DFT results

Crystal; Symmetry; Theory; Remark; Result
C1 Hf3 N3 Nb1; Pmm2; GGA-PBEsol; without LO-TO splitting; highest zone-center phonon frequency 639 cm⁻¹
Br1 Cl1 Se2 V2; Pm; r2SCAN+D3(BJ); -; computed band gap 0.5 eV